Calculated properties

Formula & System & Method & Remark & Result \\
\hline
Pca2_1 HfO$_2$ (111) slab in vacuum (5 cation layers) & polar along c, added Cl⁻/H⁺ ion pairs at 1 per 45 Å² cell, anion on the positive face and cation on the negative & r²SCAN+rVV10 & not checked against measurements & mid-film polar off-centering as a proportion of bulk, measured along the bulk off-centering direction 103 %; modulus of the in-plane polar displacement u$_{IP}$ (cations relative to anions, slab centre) 0.233 angstrom; u$_{cation}$ − u$_{anion}$ at the slab center, projected on the normal pointing to the positive face 0.180 angstrom \\
a free-standing (110) film of 12 cation layers cut from polar orthorhombic (Pca21) Hf0.5Zr0.5O2 & polar axis c, Hf and Zr in alternate planes, bare & r²SCAN+rVV10 & not checked against measurements & mid-film polar off-centering as a proportion of bulk, measured along the bulk off-centering direction 100 %; modulus of the in-plane polar displacement u$_{IP}$ (cations relative to anions, slab centre) 0.290 angstrom; abs. OOP polar displacement, cations vs. anions, film center 0.000 angstrom \\
Pca2_1 ZrO$_2$ (110) slab in vacuum (7 cation layers) & uncapped clean surfaces, c-axis polar & r²SCAN+rVV10 & not checked against measurements & mid-film polar off-centering as a proportion of bulk, measured along the bulk off-centering direction 100 %; modulus of the in-plane polar displacement u$_{IP}$ (cations relative to anions, slab centre) 0.289 angstrom; abs. OOP polar displacement, cations vs. anions, film center 0.003 angstrom \\